Simulation summary

[HSE06] chalcopyrite ZnGeP2 (I-42d): calculated smallest valence-to-conduction band separation at the same k-point = 2.04 eV; vs measured: smallest direct gap = 2.37 eV (chalcopyrite, 300 K, A transition, pseudodirect material)
[HSE06] ZrAl8C7 (R-3m): calculated smallest valence-to-conduction band separation at the same k-point = 1.16 eV, density = 3.50 g/cm3, energy relative to competing phases = 13 meV per atom
[HSE06] Mg4CdS5 (#87): calculated smallest valence-to-conduction band separation at the same k-point = 3.28 eV
[HSE06] barium manganese arsenide (BaMn2As2) (#139): calculated smallest valence-to-conduction band separation at the same k-point = 1.33 eV
[r²SCAN] Pr2MgNiO6 (P21/c) (remark: 4f levels left out): calculated smallest valence-to-conduction band separation at the same k-point = 1.78 eV
[HSE06] Ag3TaSe2S2 (#31): calculated smallest valence-to-conduction band separation at the same k-point = 2.41 eV
[HSE06] ZnWN2 (R3m): calculated smallest valence-to-conduction band separation at the same k-point = 1.93 eV, density = 11.00 g/cm3, energy relative to competing phases = 10 meV per atom
[HSE06+D3] ZrGe2N4 (#166): calculated smallest valence-to-conduction band separation at the same k-point = 2.59 eV, density = 6.00 g/cm3, energy relative to competing phases = 103 meV per atom